Task: estimate the PET-OMat-S (machine-learned potential) result for In3Ni (space group C2/m).
Answer: atomic volume 22.2 Å³/atom

Task: estimate the r²SCAN result for ordered AlAs0.2Sb0.8 (space group Cm).
Answer: average distance between Al and its 4 nearest neighbours 2.635 Å

Task: estimate the GGA-PBEsol result for ordered W0.5Mo0.5Ge0.5Si1.5 (space group P4mm).
Answer: electronic density of states near the Fermi level (within about 0.4 eV) 0.166 states/eV per atom

Q: What does GGA-PBEsol give for a neutral Si vacancy (site 3 of 3) in Ti3Ta2Si3 (space group Ama2) (32-atom cell) (remark: doubtful: the average over energy may be far from the value at the Fermi level itself, and can even change the other way)?
A: The electronic density of states near the Fermi level (within about 0.4 eV) is 0.786 states/eV per atom.

Task: estimate the PBE+D2 result for Cd substituting for Ga (next to 1 Ga and 3 Se) in In2Ga2SSe3 (space group P3m1) (25% Cd) (remark: doubtful).
Answer: net spin magnetization integrated over the cell 0.156 μ_B and maximum atom-resolved spin moment 0.052 μ_B

Task: estimate the GGA-PBEsol result for CuO(1 0 1) surface (space group P42/mmc) (5.0 Å film).
Answer: surface energy per unit area 0.64 J/m^2

Q: What does PET-OMAD-S (machine-learned potential) give for the (100) surface of SnSi2CGe2 (space group Imm2) (5.8 Å film)?
A: The surface energy per unit area is 1.17 J/m^2.

Task: estimate the GGA-PBE result for a neutral Si vacancy (V_Si) (site 2 of 2) in ordered Hf0.5Zr0.5SiO4 (space group Pm) (24-atom cell) (remark: doubtful).
Answer: net spin magnetization integrated over the cell 4 μ_B